First-principles data

Cs2FeAuF6 (P4/mmm) by r2SCAN+U → net spin moment 0.0 μB per atom
TlGaO2 (I-42d) by DFT (r2SCAN) → net spin moment 0.0 μB per atom
Sc3HgN (Pm-3m) by DFT (PBE) → net spin moment 0.0 μB per atom
tungsten dinitride (Pmmn) by r2SCAN+rVV10 → net spin moment 0.0 μB per atom